Computed values

crystal & space group & functional & result \\
\hline
VNi$_{5}$ & Cmmm, #65 & PET-OMat-S (machine-learned potential) & formation energy -0.17 eV per atom \\
Nb$_{8}$B$_{4}$Sn$_{2}$SeS & Imm2, #44 & SevenNet-l3i5 (machine-learned potential) & bulk modulus 110 GPa \\